DFT results

Crystal  System  Method  Remark  Result
hydroxylated beta-Ga2O3 (010) surface with 5.8 terminal and 5.8 bridging OH groups per square nanometre  reaction O-GaEt2* + O3 → O-GaEt(OOOEt)* (oxidant's insertion; following O-H* + GaEt3 → O-GaEt2* + C2H6; the grafted Ga is bonded to one O and one OH of the surface), 1.37 nm² surface cell  rev-vdW-DF2//r2SCAN+rVV10  not checked against measurements  product energy referenced to the separated reactants -3.42 eV
a regular Si atom (as a self-trapping site) near the interface of La-doped HfO2/SiO2 on Si(001)  1.6 Å into the amorphous SiO2 from interface 2, the first interface of SiO2 with HfO2, at a site bonded to 4 O  DFT-HSE06  one site in one model; shallow levels aren't counted  stable charge state throughout the Si band gap 0.00 e